tetragonal GaAl3P2N2 (space group I4/mmm)
functional: r²SCAN
remark: doubtful: the cell and its end members may not have kept one structure
ΔE_mix vs. P4/mmm Ga2PN and P4/mmm Al2PN: -4.969 meV per atom